Calculated properties

Compound & Case & Functional & ΔE$_{sub}$ [eV] \\
\hline
chalcopyrite AlCuS$_{2}$ & O on the S site (OS), 1 out of 16 & SevenNet-0 (machine-learned potential) & -1.64 \\